Calculated properties

| Crystal | Space group | Theory | Mg–Mg nearest-neighbor distance [Å] | Minimum Mg–Al interatomic distance [Å] | Minimum Mg–Bi interatomic distance [Å] |
|---|---|---|---|---|---|
| Mg6AlBi | Amm2, orthorhombic | r²SCAN | 3.06 | 3.13 | 3.16 |